alpha-aluminium oxide [R$\bar{3}$c, no. 167], Fe$_{\mathrm{i}}$ by DFT-r2SCAN (remark: a lower state may be missing) => local moment on the Fe atom (charge +4, in its PAW sphere) 1.75 μB, local moment on the Fe atom (charge +3, in its PAW sphere) 0.95 μB, local moment on the Fe atom (charge +1, in its PAW sphere) 2.75 μB, local moment on the Fe atom (charge 0, in its PAW sphere) 1.93 μB, local moment on the Fe atom (charge -2, in its PAW sphere) 1.92 μB